First-principles data

Ti_4 on fully CH3-terminated Si(111) (one CH3 on each top Si atom), most stable configuration found, no reaction with the surface by PBEsol (remark: the same calculation in r2SCAN+rVV10 missed its lab check; a much lower form may have been missed; rests on an intact structure that is metastable against reacting with the surface) -> formation energy per metal atom (reference: bulk metal) 2.87 eV, cohesive energy per atom of the adsorbed cluster, including its bonding to the surface, vs. free atoms (positive = bound) 2.95 eV, reaction energy for dissociation into adsorbed fragments of 2 and 2 atoms -0.06 eV
4-atom palladium nucleus on the clean TiN(100) surface, most stable configuration found, no reaction with the surface by RPBE (remark: the same calculation in r2SCAN+rVV10 missed its lab check; this method wrongly makes the bulk metal magnetic) -> formation energy per metal atom (reference: bulk metal) 0.69 eV